Calculations on CrB-type HfAl in Cmcm with BEEF-vdW yield a net magnetic moment of 0.00 μB/atom.
Calculations on SrPd3Be2 intermetallic in P6/mmm, #191 with r²SCAN yield an energy above competing phases of -18 meV/atom.
With r²SCAN, we obtain for AlSnF5 (aluminum tin fluoride) in P4, #75 a formation energy of -3.20 eV/atom.
With DD-r²SCANH with spin-orbit coupling, we obtain for LiInGeS4 in I-4 an excess of the least direct gap over the band gap by DD-r2SCANH of 0.00 eV.
With r²SCAN, we obtain for Sr2ScO2(AsO4) in Cmc2_1, #36 a volume of 15.0 Å³/atom.
With r²SCAN, we obtain for NaInO2 (sodium indium oxide) in R-3m, #166 a bulk modulus of 105 GPa.
Calculations on Ti2Au2Cd5 intermetallic in I4/mmm, #139 (pair: Au Cd) with PET-MAD, in a cluster expansion on structures that the potential relaxed and DFT didn't yield a disordering temperature by a learned potential's cluster expansion of 2174 K, a share of antisites at 1000 K by a learned potential's cluster expansion of 6.3 % and an ordering energy by a learned potential's cluster expansion of 89 meV per atom.
With PBEsol, harmonic, we obtain for HfAuAl intermetallic in P-62m, #189 (element: Au) a lowest optical phonon at Γ (negative if imaginary) by PBEsol of 77 cm⁻¹, a highest phonon at Γ without the LO shift by PBEsol of 337 cm⁻¹, a lowest phonon among the waves that double the cell (negative if imaginary) by PBEsol of 51 cm⁻¹, a most imaginary phonon (negative, or 0 if there is none) by PBEsol of 0 cm⁻¹, a top of the phonon spectrum by PBEsol of 348 cm⁻¹ and a mean phonon frequency by PBEsol of 158 cm⁻¹.
Calculations on La3Ac3B2N7 in Cm, #8 with r²SCAN+rVV10 yield a highest plasma frequency of 2.21 eV and a ratio of the highest to the middle plasma frequency of 3.1.
Calculations on Mo2CuBe3 intermetallic in P6_3/mmc, #194 with r²SCAN yield a formation energy of -0.24 eV/atom.
Calculations on Cd2Os(CN)6 in P-31m, #162 with r²SCAN+rVV10 yield a formation energy of 0.11 eV/atom.
With r²SCAN, we obtain for Cu10ZnNiTe8 (copper zinc nickel telluride) in P-4, #81 a density of 7.19 g/cm³, an energy above competing phases of 59 meV/atom, a cohesive energy of 3.25 eV/atom and a states at Fermi level of 0.67 per eV per atom.
Calculations on NaGa2 intermetallic in P4/nmm, #129 with r²SCAN yield a density of 4.17 g/cm³ and a states at Fermi level of 0.38 per eV per atom.
Calculations on BaPdPbBi in Cmcm with r²SCAN+rVV10 yield a net magnetic moment of 0.00 μB/atom.
Calculations on GeTe2 in I-42d with r²SCAN+rVV10 yield a volume of 33.9 Å³/atom.
Calculations on Ga3I2Br in Cm, #8 with r²SCAN+rVV10 yield a calculated band gap of 0.74 eV.
Calculations on CsRbH2Br4 in C2/m, #12 with r²SCAN+rVV10 yield a net magnetic moment of 0.00 μB/atom.
Calculations on Sc2HfSe4 in Cmmm with r²SCAN+rVV10 yield a net magnetic moment of 0.00 μB/atom.
With r²SCAN+rVV10, we obtain for Ag2Te3 (silver telluride) in C2/c, #15 a density of 7.27 g/cm³, an energy above competing phases of 37 meV/atom and a cohesive energy of 2.78 eV/atom.
Calculations on Li2Ge3SiTe5 in P3m1, #156 with r²SCAN+rVV10 yield a volume of 24.9 Å³/atom.
Calculations on CsHICl in P4/mbm, #127 with r²SCAN+rVV10 yield a net magnetic moment of 0.00 μB/atom.
Calculations on As8O11 in P1, #1 with r²SCAN yield a calculated Kane energy of the transition across the least direct gap of 0.09 eV.
Calculations on RaBaBi intermetallic in I4/mmm, #139 with r²SCAN with the coupling to phonons yield a Sommerfeld coefficient γ in r2SCAN of 3.87 mJ/(mol K²).
With GGA-PBEsol, we obtain for Ca2Pt3Si5 (calcium platinum silicide) in Ibam, #72 a mean linear thermal expansion at 300 K in the full quasi-harmonic approximation by PBEsol of 10.7 10⁻⁶/K and a share of the other modes' expansion at 300 K that stiffening modes cancel, by PBEsol of 0.0 %.
With HSE, we obtain for BaSiSe3 in Cmc21 a calculated band gap of 2.48 eV.
Calculations on La3Ge3Cl2 in C2/m, #12 with r²SCAN+rVV10 yield a formation energy of -1.62 eV/atom.
Calculations on Li2TlIn intermetallic in Fm-3m, #225 with GGA-PBEsol yield a logarithmic mean energy of the phonons that couple, with spin-orbit coupling of 7.7 meV, a London penetration depth without defects, with spin-orbit coupling of 34 nm, a coherence length without defects, with spin-orbit coupling of 337 nm, a spread of the superconducting gap over the Fermi surface, with spin-orbit coupling of 42 % and a product of λ and the phonons' mean square energy, with spin-orbit coupling of 167 meV².
Calculations on dolomite-type MgSn(BO3)2 with r²SCAN yield a density of 4.52 g/cm³, an energy above competing phases of -22 meV/atom and a cohesive energy of 5.96 eV/atom.
With r²SCAN, we obtain for Cs2LiAlAs2 in Ibam an electronic permittivity by r2SCAN of 6.31.
Calculations on Ca5Tl4F2 (calcium thallium fluoride) in I4/mmm, #139 with r²SCAN+rVV10 yield a highest plasma frequency of any direction of 5.93 eV and a difference between the highest and the lowest plasma frequency of 4.28 eV.
Calculations on Na3AsS4 in I-43m, #217 with r²SCAN yield a largest coupling of a longitudinal thickness vibration of 29.9 %, a largest longitudinal piezoelectric stress coefficient of 1.12 C/m², a hydrostatic piezoelectric coefficient of 0.0 pC/N and a largest coupling of a shear thickness vibration of 84.2 %.
With r²SCAN with independent particles and HSE06's gap, where absorption reaches 1 per μm, we obtain for NaCl-type BaO a photon energy at which absorption reaches 1 per μm of 3.56 eV.